DFT-PBEsol run on Ga5As4Sb(11-20) surface [R3m, No. 160], 8.1 Å film finished: VBM depth below vacuum = 4.85 eV
DFT (r2SCAN) run on Y2Sc3N5(010) surface [Immm, No. 71], 4.7 Å film finished: VBM depth below vacuum = 3.14 eV